## Se on S's site beside a vacancy of S in the same plane in free-standing monolayer 2H-WS2
rev-vdW-DF2 results
remark: not checked against measurements
binding energy (positive if bound) for neutral defects: 0.02 eV

## substitutional Ni–Se vacancy complex, with Ni at the W site, in freestanding monolayer 2H-WSe2
r²SCAN+rVV10 results
remark: not checked against measurements
binding energy (positive if bound) for neutral defects: 1.55 eV